DFT results

the Co(acac)2/Al(C2H5)3 thermal ALD process for CoAl on Al/Co-terminated CoAl(110) (doses: 10 Pa for 2 s then 100 Pa for 10 s, with 5 s purges, acac: acetylacetonate) was studied in a mean-field microkinetic model on optB88-vdW//rev-vdW-DF2 (worse than guessing on published processes) (remark: this model missed its lab check; the model has no sink for the precursor's carbon, so any that stays limits growth; no growth of CoAl, with solid Al2O3 favoured; that may be false, as this functional puts deposition too far uphill; not yet steady), where its net Al loading per cycle at T = 200 °C equals 0.00 atoms/nm², its net Co loading per cycle at T = 200 °C equals 0.00 atoms/nm², its net Al loading per cycle at T = 400 °C equals 0.030 atoms/nm² and its net Co loading per cycle at T = 400 °C equals 0.00 atoms/nm². Within a mean-field microkinetic model on RPBE//rev-vdW-DF2 (worse than guessing on published processes), thermal ALD of IrAl on the Al/Ir-terminated (110) surface of IrAl (first half-cycle IrF6, second half-cycle AlH3(N(CH3)3)) (doses: 10 Pa for 2 s then 100 Pa for 10 s, with 5 s purges) (remark: this model missed its lab check; some by-products' volatility is assumed; saturation is unsure, as dense layers rebuild the surface; the cycles deposit an excess of the co-reactant's metal, off the film's composition, with solid C favoured; the amount may depend on the film's assumed reach; the co-reactant alone keeps depositing its own metal) is found to have a net Al loading per cycle at T = 300 °C of 250000 atoms/nm², a net Ir loading per cycle at T = 300 °C of 12 atoms/nm², a net Al loading per cycle at T = 400 °C of 6.4e+06 atoms/nm² and a net Ir loading per cycle at T = 400 °C of 19 atoms/nm². Within a mean-field microkinetic model on optB88-vdW//rev-vdW-DF2 (worse than guessing on published processes), thermal ALD of RhAl on Al/Rh-terminated RhAl(110) from Rh(C2H4)2Cp, then Al(CH3CH(CH2)CH3)3 (doses: 10 Pa for 2 s then 100 Pa for 10 s, with 5 s purges) (remark: this model missed its lab check; the model has no sink for the precursor's carbon, so any that stays limits growth; the cycles deposit an excess of the co-reactant's metal, off the film's composition, with solid C favoured; the co-reactant alone keeps depositing its own metal) is found to have a net Al loading per cycle at T = 300 °C of 44 atoms/nm² and a net Rh loading per cycle at T = 300 °C of 0.29 atoms/nm². Within a mean-field microkinetic model on optB88-vdW//rev-vdW-DF2 (worse than guessing on published processes), thermal ALD of NiAl on Al/Ni-terminated NiAl(110) from Ni(tmeda)Cl2, then AlI3, then H2 (doses: 10 Pa for 2 s then 100 Pa for 10 s then 100 Pa for 10 s, with 5 s purges, tmeda: tetramethylethylenediamine) (remark: this model missed its lab check; the model has no sink for the precursor's carbon, so any that stays limits growth; self-limited growth, off the film's composition; not yet steady) is found to have a net Al loading per cycle at T = 200 °C of 0.00 atoms/nm² and a net Ni loading per cycle at T = 200 °C of 0.58 atoms/nm². thermal ALD of CuAl2 on Al-terminated θ-CuAl2(001) from Cu(hfac)(vtms), then AlI3, then H2 (doses: 10 Pa for 2 s then 100 Pa for 10 s then 100 Pa for 10 s, with 5 s purges, hfac: hexafluoroacetylacetonate, vtms: vinyltrimethylsilane, SiC5H12) was studied in a mean-field microkinetic model on optB88-vdW//rev-vdW-DF2 (worse than guessing on published processes) (remark: this model missed its lab check; the model has no sink for the precursor's carbon, so any that stays limits growth; saturation is unsure, as dense layers rebuild the surface; no growth of CuAl2, with solid Al2O3 favoured; that may be false, as this functional puts deposition too far uphill), where its net Al loading per cycle at T = 100 °C equals 0.00 atoms/nm² and its net Cu loading per cycle at T = 100 °C equals 0.00 atoms/nm². the three-pulse thermal ALD process for RuAl with RuO4 first, Al(CH3)3 second and H2 third on Al-terminated RuAl(100) (doses: 10 Pa for 2 s then 100 Pa for 10 s then 100 Pa for 10 s, with 5 s purges) was studied in a mean-field microkinetic model on r²SCAN+rVV10//rev-vdW-DF2 (worse than guessing on published processes) (remark: this model missed its lab check; saturation is unsure, as dense layers rebuild the surface; no growth of RuAl, with solid Al2O3 favoured; that may be false, as this functional puts deposition too far uphill; the co-reactant alone keeps depositing its own metal), where its net Al loading per cycle at T = 300 °C equals 0.00 atoms/nm² and its net Ru loading per cycle at T = 300 °C equals 0.00 atoms/nm². Within a mean-field microkinetic model on r²SCAN+rVV10//rev-vdW-DF2 (worse than guessing on published processes), thermal ALD of Al3Ta on Al-terminated Al3Ta(110) from TaCl5, then Al(CH3)3 (doses: 10 Pa for 2 s then 100 Pa for 10 s, with 5 s purges) (remark: this model missed its lab check; saturation is unsure, as dense layers rebuild the surface; the cycles deposit an excess of the co-reactant's metal, off the film's composition, with solid C favoured; the amount may depend on the film's assumed reach; the co-reactant alone keeps depositing its own metal) is found to have a net Al loading per cycle at T = 400 °C of 60 atoms/nm² and a net Ta loading per cycle at T = 400 °C of 4.6 atoms/nm². Al3Sc thermal ALD on Al/Sc-terminated Al3Sc(111) using ScBr3 followed by Al(CH3CH(CH2)CH3)3 (doses: 10 Pa for 2 s then 100 Pa for 10 s, with 5 s purges) was studied in a mean-field microkinetic model on rev-vdW-DF2 (worse than guessing on published processes) (remark: this model missed its lab check; the cycles deposit an excess of the co-reactant's metal, off the film's composition, with solid C favoured; the co-reactant alone keeps depositing its own metal), where its net Al loading per cycle at T = 400 °C equals 600000 atoms/nm² and its net Sc loading per cycle at T = 400 °C equals 0.68 atoms/nm². Within a mean-field microkinetic model on RPBE//rev-vdW-DF2 (worse than guessing on published processes), Al3Ti-on-Al3Ti(110) thermal ALD (Al-terminated starting surface, TiF4 pulse then Al(C2H5)3 pulse) (doses: 10 Pa for 2 s then 100 Pa for 10 s, with 5 s purges) (remark: this model missed its lab check; saturation is unsure, as dense layers rebuild the surface; etching; that may be false, as this functional puts deposition too far uphill; the amount may depend on the film's assumed reach; the co-reactant alone keeps depositing its own metal; etching may be this functional's error) is found to have a net Al loading per cycle at T = 400 °C of -11 atoms/nm² and a net Ti loading per cycle at T = 400 °C of -3.7 atoms/nm².